Crystal  Space group  Case  Theory  Minimum W–W distance at maximum stress among atoms that are neighbors in the unstrained crystal [angstrom]  Longest W–W bond length at peak stress (bonds as defined in the unstrained crystal) [angstrom]
cubic W  Im-3m, no. 229  in shear on (110) along [1-11], other stresses relaxed  DFT-r2SCAN  2.67  3.43